First-principles data

ordered PbCdS1.75Se0.25 (Cm), +1.2% [001] uniaxial strain by PET-MAD-S 1.6 (machine-learned potential) => cell volume per atom 29.2 Å^3/atom
Cd3 Pb1 Se4 (R3m) by PET-MAD-S 1.6 (machine-learned potential) => cell volume per atom 31.2 Å^3/atom